Simulation summary

We ran r2SCAN on Lu31ScO32(O2)16 in No. 8 and found that its total magnetic moment per atom is 0.0 μ_B/atom.
We ran r2SCAN on the (110) surface of rock-salt RbI in Fm-3m and found that its surface energy per unit area is 0.1 J m-2.
We ran BEEF-vdW, on RPBE's structures on the (010) surface of TiNb5C5 in C2/m and found that its BEEF-vdW hydrogen adsorption energy E_ads is -0.64 eV, its BEEF-vdW adsorption energy of OH is -1.10 eV and its BEEF-vdW adsorption energy of H relative to that of OH is 0.47 eV.
We ran r2SCAN on La6Ir3Pd in No. 38 and found that its mass per unit volume is 9.55 g/cm3, its energy relative to the most stable decomposition products is 85 meV/atom, its cohesive energy (E_coh) is 5.57 eV/atom and its Fermi-level density of states is 0.84 per eV per atom.